Computed values

[r2SCAN] sapphire (Al2O3), Be(Al) defect, q = -1, point group C3: mean distance from Be to 3 O neighbours (for the defect's Be) = 1.626 Å, net spin moment = 0 μB
[PBEsol at r2SCAN's lattice] β-Ga2O3 (space group C2/m), Be on Ga's site next to S on O's site, charge -1, at a 4-fold site of Ga and a 3-fold site of O, Cs symmetry: mean distance from Be to 3 O neighbours (for the defect's Be) = 1.641 Å